Simulation summary

## CH2C(CH)O on Ru(0001)
rev-vdW-DF2 results
net Bader charge on the adsorbate: -0.85 e
work function change on adsorption (one adsorbate per 1.02 nm²): -0.26 eV
highest harmonic wavenumber of the adsorbate: 3096 cm-1

## electron-attachment-induced fragmentation of vapor-phase IrO2Cl into IrO2⁻ and neutral Cl
CCSD(T)//ωB97X-D3(BJ) results
remark: not checked against measurements; some of this molecule's thresholds have a large triples correction
thermochemical threshold energy at 0 K: -0.17 eV

## boron nitride (F-43m), diffusion of interstitial Zr, path: the lowest for long-range travel, charge +2
r2SCAN results
remark: not checked against measurements
migration barrier: 3.73 eV
migration volume (positive if pressure raises the barrier): -1.5 Å³
slope of the migration barrier with tensile biaxial strain in the (001) plane (minimum over orientations): -62 meV/%
slope of the migration barrier with tensile biaxial strain in the (001) plane (maximum over orientations): 148 meV/%
slope of the migration barrier with tensile strain under uniaxial stress along [110] (minimum over orientations): -129 meV/%
slope of the migration barrier with tensile strain under uniaxial stress along [110] (maximum over orientations): 112 meV/%

## loss of one N(CH3)2 ligand from Al(N(CH3)2)3F* to form Al(N(CH3)2)2F* + N(CH3)2* on the Al-terminated Al3Ta(110) facet
harmonic transition-state theory on RPBE//rev-vdW-DF2 results
remark: the barrier may be too low, as DFT didn't follow the whole path
log10 of the forward rate constant in s⁻¹ (200 °C): 11.0
log10 of the forward rate constant in s⁻¹ (300 °C): 11.4
log10 of the forward rate constant in s⁻¹ (400 °C): 11.6
log10 of the backward rate constant in s⁻¹ (300 °C, per site at unit coverages): 0.0

## non-crystalline In–Ga–Zn oxide with [In]:[Ga]:[Zn] = 2:1:2, O atom (bonded to 3 In and 1 Zn; 3.25 Å from the defect) at an O vacancy (charge +2; the missing O was bonded to 2 In and 2 Zn; nearest metals In at 2.4 Å, Zn at 2.7 Å, In at 2.8 Å, Zn at 3.2 Å and In at 3.6 Å)
r2SCAN results
remark: not checked against measurements; a learned potential made the glass; includes a lasting rearrangement of the glass; without the cell's charged background, about 0.2 eV higher per unit of positive charge; with the core hole its sign may differ
initial-state O 1s binding-energy shift (relative to its element's mean in the defect-free film): -0.18 eV
initial-state O 1s binding-energy shift (relative to the same atom without the defect): 0.24 eV

## ruthenium monoaluminide (Pm-3m), H atoms dispersed at random in the lattice interstices, 6.1 per 100 lattice sites
PBEsol results
shortest distance from H to the nearest H: 1.85 Å
shortest distance from H to the nearest Al: 1.83 Å
shortest distance from H to the nearest Ru: 1.66 Å
shortest distance from Al to the nearest Al: 2.84 Å
shortest distance from Al to the nearest Ru: 2.48 Å
shortest distance from Ru to the nearest Ru: 2.88 Å

## non-crystalline In–Ga–Zn oxide with [In]:[Ga]:[Zn] = 5:1:3, O atom (bonded to 1 Ga and 2 Zn; 1.81 Å from the defect) at interstitial H (charge -1; as a hydroxyl; nearest metals Zn at 2.4 Å, Zn at 2.4 Å, In at 2.7 Å, In at 2.7 Å and Ga at 2.7 Å)
r2SCAN results
remark: not checked against measurements; a learned potential made the glass; it may ionize in a larger cell; metals trap two of the electrons, and in HSE06 such forms are almost never as stable as charge +1; without the cell's charged background, about 0.2 eV higher per unit of positive charge; with the core hole its sign may differ
initial-state O 1s binding-energy shift (relative to its element's mean in the defect-free film): 0.57 eV
initial-state O 1s binding-energy shift (relative to the same atom without the defect): -0.11 eV

## the gas-phase reaction SiCl3(NHiPr) → SiCl3(NH2) + propene
transition-state theory on ωB97M-V//PBE0-D3(BJ) results
remark: not checked against measurements
log10 of the high-pressure rate constant in s⁻¹ (200 °C): -19.5
log10 of the high-pressure rate constant in s⁻¹ (300 °C): -13.7
log10 of the high-pressure rate constant in s⁻¹ (400 °C): -9.6

## the gas-phase dissociative ionization e⁻ + n-C3F7OCH3 → CH3OCFCF2CF3⁺ + F + 2 e⁻, parent molecule: heptafluoropropyl methyl ether
B2GP-PLYP-D3(BJ)//ωB97X-D3(BJ) results
remark: this method's mean absolute error is over its lab check's limit
thermochemical threshold energy at 0 K: 12.47 eV

## isolated neutral V–I diatomic system, lowest electronic state found, relative to the separate atoms
scalar-relativistic ωB97M-V results
remark: not checked against measurements
interaction energy (0.3 Å apart): 7809.8 eV
interaction energy (0.35 Å apart): 5277.6 eV
interaction energy (0.4 Å apart): 3713.7 eV
interaction energy (0.45 Å apart): 2699.9 eV
interaction energy (0.5 Å apart): 1987.1 eV
interaction energy (0.6 Å apart): 1087.8 eV

## the aqueous cleavage of the Si-H bond of Si(OSiH3)(SiH3)(OH)-H (a cluster model of silicon with oxygen) by HF2⁻, 3 further explicit waters, etchant at 1 mol/L, associative path
LC-ωPBE-D3(BJ)/SMD//B3LYP-D4 results
remark: this method missed its lab check; the change with temperature is unreliable
log10 of the Eyring rate per bond in s⁻¹ (80 °C, 1 mol/L of etchant): 3.5

## H-transfer step from adsorbed CH3C(CH3)N to the W(110) surface, CH3C(CH3)N* → CH3C(CH2)N* + H*
harmonic transition-state theory on optB88-vdW//rev-vdW-DF2 results
remark: the same calculation in rev-vdW-DF2 missed its lab check on barriers
log10 of the forward rate constant in s⁻¹ (200 °C): 7.2
log10 of the forward rate constant in s⁻¹ (300 °C): 8.2
log10 of the forward rate constant in s⁻¹ (400 °C): 8.9
log10 of the backward rate constant in s⁻¹ (300 °C, per site at unit coverages): 2.7

## the gas-phase reaction CdBr2 → CdBr + Br
a collision-limit estimate on r²SCAN-D4//PBE0-D3(BJ) results
remark: not checked against measurements
log10 of an upper bound on the high-pressure rate constant in s⁻¹ (200 °C): -19.5
log10 of an upper bound on the high-pressure rate constant in s⁻¹ (300 °C): -13.1
log10 of an upper bound on the high-pressure rate constant in s⁻¹ (400 °C): -8.6

## non-crystalline In–Ga–Zn oxide with [In]:[Ga]:[Zn] = 1:2:1, In atom (neighbours O at 2.08, 2.20, 2.23 and 2.31 Å; nearest metal Ga at 2.91 Å; 1.47 Å from the defect) with the most spin in its sphere at an O vacancy holding one H (charge 0; as H on metal; the missing O was bonded to 1 In and 2 Ga; nearest metals In at 1.5 Å, Ga at 1.8 Å, Zn at 2.3 Å, Ga at 2.8 Å and Zn at 3.7 Å)
HSE06 on r²SCAN geometries results
remark: a learned potential made the glass; this form is never the stable one in HSE06
net s spin on the atom (in its PAW sphere): 0.116 electrons
net p spin on the atom (in its PAW sphere): 0.076 electrons
net d spin on the atom (in its PAW sphere): 0.008 electrons

## Ru2Si (Pnma), O substituting for Ru in an off-center position, the 4c Ru site whose nearest neighbor is Si at 2.45 Å
PBEsol + defect scattering theory results
remark: not checked against measurements
residual resistivity in the dilute limit (averaged over directions): 34.7 μΩ cm per at.%

## Ca-substituted polar orthorhombic Hf0.5Zr0.5O2 with Ca on 3.12% of cation sites and 1.56% of the O sites vacant to compensate it, (111) film at 0% biaxial strain, one quasi-random Zr16Hf15CaO63 cell, uniform polarization reversal with oxygen crossing the cation planes, through Pbcm
r2SCAN results
remark: the same calculation in r2SCAN+rVV10 missed its lab check; real films switch at far lower fields
intrinsic coercive field from the path's steepest slope (forward): 18.4 MV/cm
intrinsic coercive field from the path's steepest slope (backward): 17.5 MV/cm